ZrTiGe2Si2 [P2] (+1% biaxial strain in the (001) plane, other dimensions held) was studied in MACE-MPA-0 (machine-learned potential), where its strain energy per atom equals 2.645 meV atom⁻¹ and its mean in-plane stress (negative in compression) equals 2.532 GPa.
Within rev-vdW-DF2, Sn2Ge2Se3Te [Pm] (+3.38% shear strain between [010] and [001]) is found to have a strain energy per atom of 1.382 meV atom⁻¹ and a σ_shear of 0.493 GPa.
CrS2 [P-3m1, #164] (+2.4% uniaxial deformation along [1-100]) was studied in LDA, where its total magnetic moment per atom equals 0.69 μB/atom.
Within PBEsol, TaNbN2 [Fdd2, #43] is found to have a mass per unit volume of 12.00 g/cm^3, a mean distance to the closest neighbouring atom of 2.187 Å, an a-axis lattice constant of 10.23 Å, a unit-cell edge length b of 11.07 Å and a cell parameter along the c axis of 5.904 Å.